substitutional O at the Ir site 0.8 Å below the Si-terminated IrSi(011) surface, b < a < c setting, O relaxes off-site
functional: BEEF-vdW on rescaled rev-vdW-DF2 geometries
remark: the same calculation in rev-vdW-DF2 missed its lab check on pure metals
energy to replace one iridium atom with oxygen, using gaseous H2O minus H2 as the source and solid iridium as the sink: 0.96 eV
segregation energy E_seg with respect to the same type of site at a depth of 3.5 Å (negative if this site is favoured): -1.14 eV

gas-phase dissociative ionization e⁻ + AuCl(CNMe) → AuCl⁺ + CNMe + 2 e⁻, CNMe: methyl isocyanide
functional: ωB97M-V//ωB97X-D3(BJ)
remark: not checked against measurements
thermochemical threshold at 0 K: 12.96 eV

amorphous Si3N4 surface with 4.3 NH2 and 4.3 NH groups per nm², surface N atom (bonded to H and Si, and to Si of the adsorbate; 0.3 Å below the adsorbate-free surface's top heavy atom) beside reacted SiHMe3 (split into C3H9Si (on N) and H (on Si)), areal coverage of 0.86 per square nanometer
functional: r²SCAN+rVV10
remark: one small patch, and a learned potential made the glass; the surface is metastable, as it has a lower form; other products may be lower
bond distance R(N–H): 1.01 Å
bond distance R(N–Si): 1.71 Å
r(N_surf–Si_ads): 1.73 Å

single Al adatom on free-standing pristine monolayer h-BN under 4% biaxial tensile strain
functional: rev-vdW-DF2 on r²SCAN+rVV10 geometries
remark: not checked against measurements
penetration barrier through the sheet from the landing site: 5.00 eV

gallium(III) nitride, N_Ga, charge +2, Cs symmetry, local vibrational mode: the highest of 7, mainly a stretch of N-N
functional: HSE06 at r²SCAN's lattice
harmonic frequency: 1275 cm^-1

amorphous In-Ga-Zn-O (In:Ga:Zn = 1:4:1), O atom (bonded to 1 In and 2 Ga; 3.22 Å from the defect) at interstitial H (charge +1; as a hydroxyl; nearest metals Ga at 2.4 Å, Ga at 2.5 Å, Ga at 2.6 Å, Ga at 2.6 Å and In at 2.7 Å)
functional: HSE06 on r²SCAN geometries
remark: such values missed their lab check; a learned potential made the glass
¹⁷O quadrupole coupling constant (C_Q): 5.56 MHz

Ru(0001) slab with a (2×2) O_hcp adlayer at ¼ ML and 7.9 added Cl adatoms per nm², in-plane supercell area: 1.01 nm2
functional: r²SCAN+rVV10
number of severed backbonds in the slab cell: 0.0

Sc-doped wurtzite AlN with Sc on 41.7% of cation sites, (0001) film, equibiaxial strain 0%, one SQS realization (Al28Sc20N48), single polarization domain
functional: DFT (LDA)
remark: not checked against measurements
piezoelectric stress coefficient e31: -0.91 C/m²
piezoelectric stress coefficient e15: -0.20 C/m²
e31,f: -4.74 C/m²

CCCCC* → CCCC* + C* on Al-terminated γ-TiAl(110)
functional: rev-vdW-DF2
remark: the saddle has no imaginary mode on a rigid slab
length of the breaking C-C bond at the TS: 2.31 Å
net Bader charge of the adsorbate at the transition state: -6.54 e
ZPE(TS) − ZPE(reactant state): -0.07 eV

elemental silicon, Cu_i, total spin moment of 0 μB in the +1 charge state and 1 μB in the 0 charge state
functional: DFT-HSE06
remark: depends on the cell's size; such values missed their lab check
energy released on relaxing charge state +1 from the equilibrium geometry of charge state 0 to its own: 0.01 eV
Huang–Rhys factor on the q = +1 potential energy surface, starting from the q = 0 structure: 0.23
effective phonon frequency ħΩ for charge state +1 in the +1/0 configuration coordinate diagram: 36 meV
energy released on relaxing charge state 0 from the equilibrium geometry of charge state +1 to its own: 0.01 eV
Huang–Rhys factor on the q = 0 potential energy surface, starting from the q = +1 structure: 0.23
effective phonon frequency ħΩ for charge state 0 in the +1/0 configuration coordinate diagram: 35 meV

α-cristobalite SiO2(101) slab terminated by 4.9 single Si–OH groups per nm² of surface, etch step (*O)3SiH + HCl(g) → (*O)2SiHCl + *OH (HCl breaking the Si-O back bond), lateral cell size: 1.63 nm²
functional: transition-state theory on HSE06-D3(BJ)//r²SCAN+rVV10 with a ωB97M-V cluster correction
remark: r2SCAN+rVV10 missed its lab check on barriers
log10(r/s⁻¹) for barrier crossing per vacant site from the gas at 1 Torr and 25 °C: -17.3
log10(r/s⁻¹) for barrier crossing per vacant site from the gas at 1 Torr and 250 °C: -8.9
log10(r/s⁻¹) for barrier crossing per vacant site from the gas at 1 Torr and 600 °C: -4.3
log10 of the forward rate constant (s⁻¹) at 25 °C, starting from the adsorbed reactant: -15.0
log10 of the forward rate constant (s⁻¹) at 250 °C, starting from the adsorbed reactant: -3.4
log10 of the forward rate constant (s⁻¹) at 600 °C, starting from the adsorbed reactant: 2.8

IrAl in Pm-3m, Mg on Al's site at the antiphase boundary on (110), with a shift of 1/2[1-11], after sliding sideways from the ideal structure
functional: PBEsol on r²SCAN geometries
remark: not checked against measurements; the reference site may not be converged
ΔE_seg (site adjacent to the fault plane, nearest position, negative = segregation favored): 0.635 eV
minimum segregation energy among sites near the fault, negative if attractive: 0.259 eV

Cu in Fm-3m, H migration by the interstitial mechanism, path: the lowest for long-range travel
functional: RPBE
remark: the same calculation in PBEsol missed its lab check
lowest eigenvalue of the saddle-point elastic dipole tensor relative to the orientation-averaged ground state (positive for lattice expansion): 0.0 eV
intermediate principal value of the saddle-point elastic dipole tensor relative to the orientation-averaged ground state (positive = expansive): 1.8 eV
largest principal value of the saddle-point elastic dipole tensor relative to the orientationally averaged ground-state dipole tensor (positive for lattice expansion): 1.8 eV

free-standing α-Al2O3(0001) slab (corundum, R-3c) with 8 cation layers, indexed in a 4.8 × 4.8 × 13.0 Å basis, double-sided HF adsorption, 1 per side per 20 Å² cell
functional: r²SCAN+rVV10
remark: not checked against measurements
average Bader charge on the cations of cation plane 1, counting inwards from the surface (mean of the two sides): 2.50 e
average Bader charge on the cations of cation plane 2, counting inwards from the surface (mean of the two sides): 2.52 e
average Bader charge on the cations of cation plane 3, counting inwards from the surface (mean of the two sides): 2.52 e
average Bader charge on the cations of cation plane 4, counting inwards from the surface (mean of the two sides): 2.52 e

gas-phase reaction Si3H8 → Si2H6 + SiH2
functional: PBE0-D3(BJ)//ωB97M-V
remark: the same calculation in ωB97M-V missed its lab check on main-group barriers; the saddle lies below the separated products
ΔH‡(298 K), single step: 166.9 kJ mol⁻¹

Ti2Ni-type Hf2Rh, after r2SCAN structural relaxation
functional: LAK
average Fermi velocity: 2.38 ×10⁵ m/s

ZrO2:Co (Pca2₁, 6.25% cation-site substitution, 3.12% of O sites vacant for charge balance), fully relaxed, one Zr30Co2O62 special quasirandom structure (SQS), single-domain, x_1 along the long axis and x_3 along P, with P referenced to fluorite
functional: DFT-PBEsol
remark: not checked against measurements
C44: 69 GPa
C55: 65 GPa
C66: 98 GPa

an isolated pair of neutral Cu and Ir atoms, lowest electronic state found, head-on collision, by centre-of-mass energy
functional: scalar-relativistic LDA
remark: not checked against measurements
minimum approach distance at an energy of 300 eV: 0.868 Å
minimum approach distance at an energy of 1000 eV: 0.655 Å
minimum approach distance at an energy of 3000 eV: 0.4818 Å

β-carborundum, V_Si–N_C center, 3C polytype, charge 0, spin 3/2, about C3v symmetry, nucleus: N with 3 Si at 1.78 Å, part of the defect, 3.45 Å from the atom with the most spin
functional: DFT-HSE06
remark: a state with opposed spins is lower; not HSE06's ground state
¹⁴N principal hyperfine coupling constant (smallest in magnitude): 2.38 MHz
¹⁴N principal hyperfine coupling constant (middle by magnitude): 2.38 MHz
largest-magnitude principal value of the ¹⁴N hyperfine tensor: 5.16 MHz
core polarisation term of the ¹⁴N isotropic HFCC: -0.92 MHz

yttrium–gallium co-doped tetragonal ZrO2 (P42/nmc), on 6.25% and 6.25% of cation sites respectively, with 3.12% of O sites vacant as compensation, zero pressure, one Zr28Y2Ga2O62 SQS
functional: DFT (LDA)
remark: not checked against measurements
shortest lattice parameter of the pseudocubic cell: 5.038 Å
intermediate edge length of the pseudocubic cell: 5.070 Å
longest pseudocubic lattice constant: 5.072 Å

amorphous In-Ga-Zn-O (In:Ga:Zn = 2:2:1), Zn atom (bonded to 6 O; to 5 O without the defect; 3.92 Å from the defect) at interstitial H (charge +1; as a hydroxyl; nearest metals Ga at 2.2 Å, Ga at 2.5 Å, Ga at 2.7 Å, In at 2.8 Å and Ga at 3.3 Å)
functional: DFT-r2SCAN
remark: such values missed their lab check; a learned potential made the glass
⁶⁷Zn NQCC (C_Q): -23.4 MHz
electric-field-gradient (EFG) asymmetry η: 0.68

gas-phase dissociation AlMe2(acac)⁺ → AlMe(acac)⁺ + CH3, acac: acetylacetonato
functional: ωB97M-V//ωB97X-D3(BJ)
remark: not checked against measurements
E_diss at 0 K: 0.58 eV

amorphous WO3 with 4.1 OH per nm² (a model of tungsten's native oxide), reaction [C4H12NSi]H* + Ru(EtCp)2 → [C4H12NSi]Ru(EtCp)* + EtCpH (Ru(EtCp)2 = bis(ethylcyclopentadienyl)ruthenium) at a full inhibitor layer of bis(dimethylamino)dimethylsilane (bound by SiMe2(NMe2)2 + 2 H* → SiC4H13N* + C2H7N; 2.0 per nm²), less one molecule per cell,, 1.46 nm² cell
functional: r²SCAN+rVV10
remark: not checked against measurements; one patch of a glass that a learned potential made
energy of the transition state with respect to the separated reactants: 2.36 eV
activation energy E_a referenced to the adsorbed state: 3.45 eV
reaction energy from the separated reactants to the adsorbed products: 1.39 eV

gaseous ReMe3, name: trimethylrhenium
functional: B2GP-PLYP-D3(BJ)//ωB97X-D3(BJ)
vertical ionization energy: 6.56 eV

Co(0001) (clean surface), Cl atom (in AlCl; bonded to Al) of reacted AlCl3 (split into AlCl (on Co) and 2 × Cl (on Co)), areal coverage of 1.19 per square nanometer
functional: r²SCAN+rVV10
remark: other products may be lower
bond distance R(Cl–Al): 2.08 Å
z coordinate relative to the highest non-hydrogen atom of the slab without adsorbate: 4.0 Å

Al in Fm-3m, under a constant hydrostatic pressure of 4 GPa, in tension along [100], other stresses relaxed, stress and strain counted from the hydrostatic state
functional: DFT-r2SCAN
lateral strain normal to both the tensile axis and [010] at 1% elongation: -0.3 %
lateral strain normal to both the tensile axis and [010] at 2.5% elongation: -0.7 %
lateral strain normal to both the tensile axis and [010] at 5% elongation: -1.4 %
lateral strain normal to both the tensile axis and [010] at 7.5% elongation: -1.9 %
lateral strain normal to both the tensile axis and [010] at 10% elongation: -2.4 %
lateral strain normal to both the tensile axis and [010] at 12.5% elongation: -2.8 %

amorphous In-Ga-Zn-O (In:Ga:Zn = 4:1:1), O atom (bonded to 3 In; 2.53 Å from the defect) at interstitial H (charge -1; as H on metal; nearest metals In at 1.9 Å, In at 2.2 Å, In at 2.5 Å, In at 2.6 Å and Zn at 3.2 Å)
functional: DFT-r2SCAN
remark: such values missed their lab check; a learned potential made the glass; usually not the lowest form at this charge; includes a lasting rearrangement of the glass
¹⁷O quadrupole coupling constant (C_Q): 4.52 MHz
electric-field-gradient (EFG) asymmetry η: 0.43

cubic LiPtAl2 in #225
functional: PBEsol + Boltzmann transport with electron-phonon scattering
remark: the same calculation in r2SCAN missed its lab check on Hall coefficients for a constant mean free path
ordinary R_H at 295 K (low-field limit, negative if electron-like): 1.82 ×10⁻¹⁰ m³/C
lattice-scattering-limited Hall mobility at 295 K: 29 cm²/(V s)

amorphous InGaZnO4, O atom (bonded to 1 In and 2 Zn; 3.43 Å from the defect) at interstitial H (charge +1; as a hydroxyl; nearest metals In at 2.5 Å, Ga at 2.5 Å, Zn at 2.5 Å, In at 2.5 Å and In at 3.0 Å)
functional: HSE06 on r²SCAN geometries
remark: such values missed their lab check; a learned potential made the glass
¹⁷O quadrupole coupling constant (C_Q): 5.02 MHz

Co + Te system (two neutral atoms in free space), zero of energy at infinitely separated atoms, lowest electronic state obtained
functional: scalar-relativistic ωB97M-V
remark: not checked against measurements
potential energy of interaction with the atoms 0.7 Å apart: 657.2 eV
potential energy of interaction with the atoms 0.8 Å apart: 403.7 eV
potential energy of interaction with the atoms 0.9 Å apart: 254.7 eV
potential energy of interaction with the atoms 1 Å apart: 160.1 eV
potential energy of interaction with the atoms 1.1 Å apart: 99.84 eV
potential energy of interaction with the atoms 1.2 Å apart: 63.47 eV

gas-phase ligand-exchange reaction VOCl3 + Al(CH3)3 → VO(CH3)Cl2 + Al(CH3)2Cl
functional: ωB97X-D3(BJ)
V-C distance (new bond, first product): 1.98 Å
Mayer bond order (MBO) of the newly formed V–C bond in the first product: 1.15
charge on V in the first product from Hirshfeld population analysis: 0.47 e
newly formed Al–Cl bond distance in product 2: 2.11 Å
Al–Cl Mayer bond order in the second product (new bond): 1.14
q_Hirshfeld(Al) in product 2: 0.58 e

sixth transition state in the aqueous cleavage of the Si-N bond of Si(NH2)2F-NHSiH3 (a cluster model of silicon nitride) by HF, 3 further explicit waters, etchant at 1 mol/L, associative path; at this point: Si-N breaks
functional: B3LYP-D4/C-PCM
Si–N distance to the leaving group: 2.694 Å
unsigned wavenumber of the imaginary mode: 87 cm^-1